First-principles data

When the Si-Cl pair (Si_Al–Cl_O) in α-aluminium oxide [R-3c] (charge-state-specific ground-state geometry) is calculated with HSE06 hybrid DFT (remark: the supercell may bias an open shell's anisotropy; not checked against measurements), the CTL (0/-1) referenced to the valence band edge, cell volume changed hydrostatically by -1.5% is 7.322 eV, the CTL (0/-1) referenced to the valence band edge, cell volume changed hydrostatically by +1.5% is 7.150 eV, the thermodynamic transition level ε(0/-1) relative to the valence band maximum under -2% biaxial strain in the (001) plane is 7.465 eV, the thermodynamic transition level ε(0/-1) relative to the valence band maximum under +2% biaxial strain in the (001) plane is 6.809 eV, the defect level E(0/-1) − E_v in the most stable orientation, uniaxially stressed along [100] to -1% strain is 7.240 eV and the defect level E(0/-1) − E_v in the most stable orientation, uniaxially stressed along [100] to +1% strain is 7.118 eV.
We ran HSE06 hybrid DFT on the Ti-Ca pair (Ti_Al–Ca_Al) in aluminium nitride (charge-state-specific ground-state geometry) (remark: its two charges lie on unlike sites or axes; not checked against measurements) and found that its CTL (+1/0) referenced to the valence band edge, cell volume changed hydrostatically by -1.5% is 0.545 eV, its CTL (+1/0) referenced to the valence band edge, cell volume changed hydrostatically by +1.5% is 0.545 eV, its thermodynamic transition level ε(+1/0) relative to the valence band maximum under -2% biaxial strain in the (001) plane is 0.767 eV, its thermodynamic transition level ε(+1/0) relative to the valence band maximum under +2% biaxial strain in the (001) plane is 0.327 eV, its defect level E(+1/0) − E_v in the most stable orientation, uniaxially stressed along [100] to -1% strain is 0.589 eV and its defect level E(+1/0) − E_v in the most stable orientation, uniaxially stressed along [100] to +1% strain is 0.513 eV.
When C on B's site next to Mg on B's site in BN [F-43m] (in its lowest form at each charge) is calculated with HSE06 hybrid DFT (remark: not checked against measurements), the CTL (0/-2) referenced to the valence band edge, cell volume changed hydrostatically by -1.5% is 5.714 eV, the CTL (0/-2) referenced to the valence band edge, cell volume changed hydrostatically by +1.5% is 5.505 eV, the ε(0/-2) − E_VBM at +2% (001) biaxial strain, lowest-energy orientation is 5.182 eV, the defect level E(0/-2) − E_v in the most stable orientation, uniaxially stressed along [110] to -1% strain is 5.558 eV and the defect level E(0/-2) − E_v in the most stable orientation, uniaxially stressed along [110] to +1% strain is 5.477 eV.
When Ta on Hf's site next to Y on Hf's site in HfZrO4 [Pc] (an ordered alloy, in its lowest form at each charge) is calculated with HSE06 hybrid DFT (remark: the supercell may bias an open shell's anisotropy; its two charges lie on unlike sites or axes; not checked against measurements), the CTL (0/-1) referenced to the valence band edge, cell volume changed hydrostatically by -1.5% is 4.899 eV, the CTL (0/-1) referenced to the valence band edge, cell volume changed hydrostatically by +1.5% is 4.830 eV, the thermodynamic transition level ε(0/-1) relative to the valence band maximum under -2% biaxial strain in the (001) plane is 4.896 eV, the thermodynamic transition level ε(0/-1) relative to the valence band maximum under +2% biaxial strain in the (001) plane is 4.856 eV, the thermodynamic transition level ε(0/-1) relative to the valence band maximum, uniaxial stress along [100] giving -1% strain is 4.841 eV and the thermodynamic transition level ε(0/-1) relative to the valence band maximum, uniaxial stress along [100] giving +1% strain is 4.878 eV.
We ran HSE06 hybrid DFT on the Y-Lu pair (Y_Hf–Lu_Hf) in monoclinic hafnium dioxide [P2_1/c] (charge-state-specific ground-state geometry) (remark: the pair may not be bound; its two charges lie on unlike sites or axes; not checked against measurements) and found that its CTL (0/-2) referenced to the valence band edge, cell volume changed hydrostatically by -1.5% is 1.149 eV, its CTL (0/-2) referenced to the valence band edge, cell volume changed hydrostatically by +1.5% is 1.111 eV, its thermodynamic transition level ε(0/-2) relative to the valence band maximum under -2% biaxial strain in the (001) plane is 1.187 eV, its thermodynamic transition level ε(0/-2) relative to the valence band maximum under +2% biaxial strain in the (001) plane is 1.137 eV, its thermodynamic transition level ε(0/-2) relative to the valence band maximum, uniaxial stress along [100] giving -1% strain is 1.144 eV and its thermodynamic transition level ε(0/-2) relative to the valence band maximum, uniaxial stress along [100] giving +1% strain is 1.114 eV.
We ran HSE06 hybrid DFT on the Sn-C pair (Sn_In–C_O) in bixbyite indium sesquioxide (charge-state-specific ground-state geometry) (remark: the pair may not be bound; the supercell may bias an open shell's anisotropy; its two charges lie on unlike sites or axes; not checked against measurements) and found that its CTL (+2/0) referenced to the valence band edge, cell volume changed hydrostatically by -1.5% is 2.319 eV, its CTL (+2/0) referenced to the valence band edge, cell volume changed hydrostatically by +1.5% is 2.346 eV, its ε(+2/0) − E_VBM at -2% (001) biaxial strain, lowest-energy orientation is 2.374 eV, its ε(+2/0) − E_VBM at +2% (001) biaxial strain, lowest-energy orientation is 2.391 eV, its defect level E(+2/0) − E_v in the most stable orientation, uniaxially stressed along [110] to -1% strain is 2.362 eV and its defect level E(+2/0) − E_v in the most stable orientation, uniaxially stressed along [110] to +1% strain is 2.365 eV.
We ran HSE06 hybrid DFT on Al on Si's site next to a vacancy of Si in diamond cubic Si [Fd-3m] (in its lowest form at each charge) (remark: the spin is unsure; it may have changed its form) and found that its CTL (0/-1) referenced to the valence band edge, cell volume changed hydrostatically by -1.5% is 0.387 eV, its CTL (0/-1) referenced to the valence band edge, cell volume changed hydrostatically by +1.5% is 0.455 eV, its ε(0/-1) − E_VBM at +2% (001) biaxial strain, lowest-energy orientation is 0.375 eV and its defect level E(0/-1) − E_v in the most stable orientation, uniaxially stressed along [110] to -1% strain is 0.315 eV.
We ran HSE06 hybrid DFT on the N-F pair (N_O–F_O) in zircon-type ZrSiO4 (charge-state-specific ground-state geometry) (remark: the supercell may bias an open shell's anisotropy; its two charges lie on unlike sites or axes; not checked against measurements) and found that its CTL (+1/0) referenced to the valence band edge, cell volume changed hydrostatically by -1.5% is 2.073 eV, its CTL (+1/0) referenced to the valence band edge, cell volume changed hydrostatically by +1.5% is 2.102 eV, its thermodynamic transition level ε(+1/0) relative to the valence band maximum under -2% biaxial strain in the (001) plane is 2.047 eV, its thermodynamic transition level ε(+1/0) relative to the valence band maximum under +2% biaxial strain in the (001) plane is 2.099 eV, its defect level E(+1/0) − E_v in the most stable orientation, uniaxially stressed along [100] to -1% strain is 2.115 eV and its defect level E(+1/0) − E_v in the most stable orientation, uniaxially stressed along [100] to +1% strain is 2.128 eV.
When Y on Ca's site next to a vacancy of Ca in CaF2 [Fm-3m] (in its lowest form at each charge) is calculated with HSE06 hybrid DFT (remark: the supercell may bias an open shell's anisotropy; not checked against measurements), the CTL (0/-1) referenced to the valence band edge, cell volume changed hydrostatically by -1.5% is 1.497 eV, the CTL (0/-1) referenced to the valence band edge, cell volume changed hydrostatically by +1.5% is 1.422 eV, the ε(0/-1) − E_VBM at -2% (001) biaxial strain, lowest-energy orientation is 1.532 eV, the ε(0/-1) − E_VBM at +2% (001) biaxial strain, lowest-energy orientation is 1.372 eV, the defect level E(0/-1) − E_v in the most stable orientation, uniaxially stressed along [110] to -1% strain is 1.467 eV and the defect level E(0/-1) − E_v in the most stable orientation, uniaxially stressed along [110] to +1% strain is 1.441 eV.
We ran HSE06 hybrid DFT on the Hf-F pair (Hf_La–F_O) in hexagonal lanthanum(III) oxide [P-3m1] (charge-state-specific ground-state geometry) (remark: the supercell may bias an open shell's anisotropy; unreliable, as a carrier is only weakly bound; not checked against measurements) and found that its CTL (+1/-1) referenced to the valence band edge, cell volume changed hydrostatically by -1.5% is 4.804 eV, its CTL (+1/-1) referenced to the valence band edge, cell volume changed hydrostatically by +1.5% is 4.763 eV, its thermodynamic transition level ε(+1/-1) relative to the valence band maximum under +2% biaxial strain in the (001) plane is 4.599 eV, its defect level E(+1/-1) − E_v in the most stable orientation, uniaxially stressed along [100] to -1% strain is 4.756 eV and its defect level E(+1/-1) − E_v in the most stable orientation, uniaxially stressed along [100] to +1% strain is 4.756 eV.
When Ge incorporated on the Zn sublattice in zinc(II) selenide (charge-state-specific ground-state geometry) is calculated with HSE06 hybrid DFT (remark: not checked against measurements), the CTL (+1/0) referenced to the valence band edge, cell volume changed hydrostatically by -1.5% is 1.292 eV, the CTL (+1/0) referenced to the valence band edge, cell volume changed hydrostatically by +1.5% is 1.246 eV, the thermodynamic transition level ε(+1/0) relative to the valence band maximum under -2% biaxial strain in the (001) plane is 1.230 eV, the thermodynamic transition level ε(+1/0) relative to the valence band maximum under +2% biaxial strain in the (001) plane is 1.140 eV, the thermodynamic transition level ε(+1/0) relative to the valence band maximum, uniaxial stress along [110] giving -1% strain is 1.227 eV and the thermodynamic transition level ε(+1/0) relative to the valence band maximum, uniaxial stress along [110] giving +1% strain is 1.233 eV.
We ran HSE06 hybrid DFT on N on P's site next to Si on Ga's site in zinc-blende GaP [F-43m] (in its lowest form at each charge) (remark: not checked against measurements) and found that its CTL (0/-1) referenced to the valence band edge, cell volume changed hydrostatically by -1.5% is 1.863 eV, its CTL (0/-1) referenced to the valence band edge, cell volume changed hydrostatically by +1.5% is 1.787 eV, its ε(0/-1) − E_VBM at -2% (001) biaxial strain, lowest-energy orientation is 1.691 eV, its ε(0/-1) − E_VBM at +2% (001) biaxial strain, lowest-energy orientation is 1.593 eV and its defect level E(0/-1) − E_v in the most stable orientation, uniaxially stressed along [110] to -1% strain is 1.719 eV.
We ran HSE06 hybrid DFT on the Nb-Ga pair (Nb_Zr–Ga_Zr) in monoclinic zirconium oxide (charge-state-specific ground-state geometry) (remark: the pair may not be bound; the supercell may bias an open shell's anisotropy; its two charges lie on unlike sites or axes; not checked against measurements) and found that its CTL (-1/-2) referenced to the valence band edge, cell volume changed hydrostatically by -1.5% is 4.731 eV, its CTL (-1/-2) referenced to the valence band edge, cell volume changed hydrostatically by +1.5% is 4.619 eV, its thermodynamic transition level ε(-1/-2) relative to the valence band maximum under -2% biaxial strain in the (001) plane is 4.922 eV, its thermodynamic transition level ε(-1/-2) relative to the valence band maximum under +2% biaxial strain in the (001) plane is 4.462 eV, its thermodynamic transition level ε(-1/-2) relative to the valence band maximum, uniaxial stress along [100] giving -1% strain is 4.724 eV and its thermodynamic transition level ε(-1/-2) relative to the valence band maximum, uniaxial stress along [100] giving +1% strain is 4.609 eV.
When B on Mg's site next to Sc on Mg's site in MgO [Fm-3m] (in its lowest form at each charge) is calculated with HSE06 hybrid DFT (remark: the supercell may bias an open shell's anisotropy; not checked against measurements), the CTL (+1/0) referenced to the valence band edge, cell volume changed hydrostatically by -1.5% is 5.854 eV, the CTL (+1/0) referenced to the valence band edge, cell volume changed hydrostatically by +1.5% is 5.692 eV, the ε(+1/0) − E_VBM at -2% (001) biaxial strain, lowest-energy orientation is 5.708 eV, the ε(+1/0) − E_VBM at +2% (001) biaxial strain, lowest-energy orientation is 5.515 eV, the defect level E(+1/0) − E_v in the most stable orientation, uniaxially stressed along [110] to -1% strain is 5.712 eV and the defect level E(+1/0) − E_v in the most stable orientation, uniaxially stressed along [110] to +1% strain is 5.634 eV.
We ran HSE06 hybrid DFT on the Si-Si pair (Si_C–Si_C) in 4H-carborundum (charge-state-specific ground-state geometry) (remark: not checked against measurements) and found that its CTL (+2/+1) referenced to the valence band edge, cell volume changed hydrostatically by -1.5% is 0.906 eV, its CTL (+2/+1) referenced to the valence band edge, cell volume changed hydrostatically by +1.5% is 0.811 eV, its thermodynamic transition level ε(+2/+1) relative to the valence band maximum under -2% biaxial strain in the (001) plane is 1.022 eV, its thermodynamic transition level ε(+2/+1) relative to the valence band maximum under +2% biaxial strain in the (001) plane is 0.545 eV, its defect level E(+2/+1) − E_v in the most stable orientation, uniaxially stressed along [100] to -1% strain is 0.931 eV and its defect level E(+2/+1) − E_v in the most stable orientation, uniaxially stressed along [100] to +1% strain is 0.822 eV.
When Pt incorporated on the Ga sublattice in gallium(III) arsenide (charge-state-specific ground-state geometry) is calculated with HSE06 hybrid DFT (remark: the spin is unsure), the CTL (0/-1) referenced to the valence band edge, cell volume changed hydrostatically by -1.5% is 0.703 eV, the CTL (0/-1) referenced to the valence band edge, cell volume changed hydrostatically by +1.5% is 0.705 eV, the ε(0/-1) − E_VBM at -2% (001) biaxial strain, lowest-energy orientation is 0.539 eV, the ε(0/-1) − E_VBM at +2% (001) biaxial strain, lowest-energy orientation is 0.493 eV, the defect level E(0/-1) − E_v in the most stable orientation, uniaxially stressed along [110] to -1% strain is 0.625 eV and the defect level E(0/-1) − E_v in the most stable orientation, uniaxially stressed along [110] to +1% strain is 0.615 eV.
We ran HSE06 hybrid DFT on the Mg-B pair (Mg_Si–B_Si) in low quartz (silicon dioxide) (charge-state-specific ground-state geometry) (remark: the supercell may bias an open shell's anisotropy; not checked against measurements) and found that its CTL (0/-1) referenced to the valence band edge, cell volume changed hydrostatically by -1.5% is 3.195 eV, its CTL (0/-1) referenced to the valence band edge, cell volume changed hydrostatically by +1.5% is 3.077 eV, its thermodynamic transition level ε(0/-1) relative to the valence band maximum under -2% biaxial strain in the (001) plane is 3.263 eV, its thermodynamic transition level ε(0/-1) relative to the valence band maximum under +2% biaxial strain in the (001) plane is 2.987 eV, its defect level E(0/-1) − E_v in the most stable orientation, uniaxially stressed along [100] to -1% strain is 3.186 eV and its defect level E(0/-1) − E_v in the most stable orientation, uniaxially stressed along [100] to +1% strain is 3.084 eV.
When the F-F pair (F_O–F_O) in quartz-type germanium oxide (charge-state-specific ground-state geometry) is calculated with HSE06 hybrid DFT (remark: the pair may not be bound; its two charges lie on unlike sites or axes; not checked against measurements), the CTL (0/-2) referenced to the valence band edge, cell volume changed hydrostatically by -1.5% is 5.392 eV, the CTL (0/-2) referenced to the valence band edge, cell volume changed hydrostatically by +1.5% is 5.405 eV, the thermodynamic transition level ε(0/-2) relative to the valence band maximum under -2% biaxial strain in the (001) plane is 5.398 eV, the thermodynamic transition level ε(0/-2) relative to the valence band maximum under +2% biaxial strain in the (001) plane is 5.381 eV, the defect level E(0/-2) − E_v in the most stable orientation, uniaxially stressed along [100] to -1% strain is 5.410 eV and the defect level E(0/-2) − E_v in the most stable orientation, uniaxially stressed along [100] to +1% strain is 5.397 eV.
We ran HSE06 hybrid DFT on Al on Ge's site next to a vacancy of Ge in diamond-cubic Ge [Fd-3m] (in its lowest form at each charge) and found that its CTL (-2/-3) referenced to the valence band edge, cell volume changed hydrostatically by -1.5% is 0.381 eV, its CTL (-2/-3) referenced to the valence band edge, cell volume changed hydrostatically by +1.5% is 0.360 eV, its ε(-2/-3) − E_VBM at -2% (001) biaxial strain, lowest-energy orientation is 0.360 eV, its ε(-2/-3) − E_VBM at +2% (001) biaxial strain, lowest-energy orientation is 0.218 eV, its defect level E(-2/-3) − E_v in the most stable orientation, uniaxially stressed along [110] to -1% strain is 0.303 eV and its defect level E(-2/-3) − E_v in the most stable orientation, uniaxially stressed along [110] to +1% strain is 0.341 eV.
We ran HSE06 hybrid DFT on the Si-Si pair (Si_Hf–Si_Hf) in hafnium orthosilicate [I4_1/amd] (charge-state-specific ground-state geometry) (remark: not checked against measurements) and found that its CTL (0/-2) referenced to the valence band edge, cell volume changed hydrostatically by -1.5% is 4.295 eV, its CTL (0/-2) referenced to the valence band edge, cell volume changed hydrostatically by +1.5% is 3.823 eV, its thermodynamic transition level ε(0/-2) relative to the valence band maximum under +2% biaxial strain in the (001) plane is 3.905 eV, its defect level E(0/-2) − E_v in the most stable orientation, uniaxially stressed along [100] to -1% strain is 4.199 eV and its defect level E(0/-2) − E_v in the most stable orientation, uniaxially stressed along [100] to +1% strain is 4.084 eV.